With DFT-PBEsol, we obtain for MgCdZn3Se5 (Imm2) a formation energy of -0.75 eV per atom.
With DFT-HSE06, we obtain for GaLiSSe (I2_12_12_1, no. 24) (biaxially strained by -3% in the (010) plane) (remark: doubtful: two programs disagree under PBEsol) a shortest distance from Ga to its first shell of neighbours of 2.281 Å.
With HISS+SOC, we obtain for Hf2PSe2 (R-3m, no. 166) a calculated band gap of 0.00 eV.
Calculations on Pb3SSeTe (I4mm, no. 107) with DFT-HSE06 yield a volume of 30.9 Å³ per atom.
Calculations on Zn6S3Se2Te (P3m1, no. 156) (+1.5% (0001) biaxial strain, out-of-plane dimension fixed) with DFT-r2SCAN yield a lowest optical phonon at the zone centre (negative if imaginary) of 33.24 cm⁻¹.
With DFT-PBEsol, we obtain for RhCaO6I (P312, no. 149) (keeping the BaRhO6I lattice) (remark: doubtful: two programs disagree under PBEsol) a lowest optical phonon at the zone centre (negative if imaginary) of -60.06 cm⁻¹.
With MACE-MPA-0 (machine-learned potential), we obtain for Au2RbPS4 (I222, no. 23) a volume of 28.1 Å³ per atom.
Calculations on TiMoZr2Si4 (Pm, no. 6) with DFT-r2SCAN yield a density of 5.694 g/cm³, a mean distance to the nearest neighbour of 2.526 Å, a lattice constant a of 5.133 Å, a lattice constant b of 3.726 Å, a lattice constant c of 6.692 Å and a β of the conventional cell of 92.06 °.